Simulation summary

HISS predicts that antimony at the phosphorus position (6-fold site) in SrHfP2 in R3m (sublattice concentration 1/14) has an electronic density of states near the Fermi level (within about 0.4 eV) of 0.056 states/eV per atom.
r2SCAN meta-GGA gives a neutral gallium-on-arsenic antisite defect (site 2 of 3) in InGa2As3 in P-4m2 (calculated in a cell of 24 atoms) a calculated HOMO-LUMO gap of 0.000 eV.
DFT (PBEsol) predicts that bismuth at the selenium position (site 1 of 3) in La3CuSnSe7 in P63 (sublattice concentration 1/14) has a total spin magnetic moment of the cell of 0.999 μ_B and a max. atomic spin moment ms of 0.266 μ_B.
HSE06 hybrid DFT predicts that K2CuIrH6 in P-3m1 (remark: doubtful) has a reciprocal of the direction-averaged inverse hole effective mass of 1.655 m_0.
PBEsol+D3(BJ) predicts that a neutral indium vacancy (site 2 of 3) in ordered In0.75Ga0.25P in I212121 (relative to the pure elements, supercell of 32 atoms) (remark: doubtful: it includes the strain energy of another functional's geometry) has a defect formation enthalpy ΔHf of 4.20 eV.
r2SCAN meta-GGA predicts that silver at the germanium position in cristobalite-type GeO2 in P41212 (sublattice concentration 1/8) has a total spin magnetic moment of the cell of 1 μ_B and a max. atomic spin moment ms of 0.203 μ_B.
HSE06 hybrid DFT predicts that a MnFeS3(100) slab in P21/m (slab thickness = 11.1 Å) has a net magnetization of 0.80 Bohr magnetons per atom.
r2SCAN+D3(BJ) predicts that aluminum at the zinc position in KZnSb in P-6m2 (sublattice concentration 1/8) has a substitution energy of 0.87 eV.
r2SCAN meta-GGA gives a neutral magnesium vacancy (site 2 of 3) in Mg5Zn in P4/mmm (calculated in a cell of 54 atoms) an electronic density of states near the Fermi level (within about 0.4 eV) of 0.392 states/eV per atom.
DFT (PBEsol) predicts that a (110)-cut slab of YAu2In (film thickness ~7 Å) has a lattice parameter a of 4.869 Å, a unit-cell edge length b of 6.885 Å, a mean nearest-neighbor separation of 2.948 Å and a geometric thickness (center to center of the outermost atoms) of 4.952 Å.
HSE06 hybrid DFT gives a LaHfNbN3(100) slab in P21/m (slab thickness = 16.7 Å) a calculated energy gap of 0.00 eV.
r2SCAN+SOC gives bismuth at the zirconium position (site 2 of 2) in Zr4GaN2S in P-6m2 (sublattice concentration 1/16) an electronic density of states near the Fermi level (within about 0.4 eV) of 0.369 states/eV per atom.
optB88-vdW predicts that a neutral magnesium-on-zinc antisite defect in ordered Mg0.5Zn0.5Rh in P4/mmm (calculated in a cell of 32 atoms) has an electronic density of states near the Fermi level (within about 0.4 eV) of 0.792 states/eV per atom.
r2SCAN meta-GGA predicts that the (010) surface of MgPt2Si2 in C2/m (6.8 Å film) has a calculated energy gap of 0.00 eV.
rev-vdW-DF2 gives cadmium at the tin position in 4H-SnS2 (sublattice concentration 1/18) (remark: doubtful: it includes the strain energy of another functional's geometry) a substitution energy of 1.98 eV.
DFT-LDA predicts that FeCr2Se4 in C2/m has an electronic density of states near the Fermi level (within about 0.2 eV) of 0.930 states/eV per atom, a near-EF spin polarization of -40.14 % and a max. atomic spin moment ms of 3.187 μ_B. Experiment gives it an ordered moment of 3.4 μB (monoclinic, for Fe, neutron diffraction).